First-principles data

| Compound | Space group | Method | Remark | Alloy formation enthalpy from the R-3m parent compounds Sb4Te3 and As4Te3 [meV atom⁻¹] |
|---|---|---|---|---|
| AsSb3Te3 | Pm | PET-OMAD-S (machine-learned potential) | doubtful: it includes the strain energy of another functional's geometry | 4.194 |